Simulation summary

We ran HSE06 on a neutral vacant Te site (Va(Te)) (next to 3 Mo) in WMo3Se4Te4 (Pmm2, no. 25) (24-site supercell) and found that its calculated widest gap near the Fermi level is 0.364 eV and its calculated gap between filled and empty levels is 0.364 eV.
When Cu3P2O8 (R3, no. 146) is calculated with HSE06 (remark: not the ground state; doubtful), the calculated widest gap near the Fermi level is 3.355 eV.